HSE06-D3(BJ) run on Q³ α-cristobalite SiO2(101) surface (4.9 SiOH nm⁻²), band of the rock of CH3 bonded to Si (mixed with the motion of the slab's own bonds; the 3rd highest in wavenumber of 3 such; one mode per cell) at the reacting site after the step O-H* + SiMe3(NMe2) → O-SiMe3* + HNMe2, supercell cross-section 1.6 nm² (remark: not checked against measurements; the product may have lower forms; less sure, as it couples to atoms that were held) finished: infrared band strength per cell for out-of-plane polarisation = 0.8 km/mol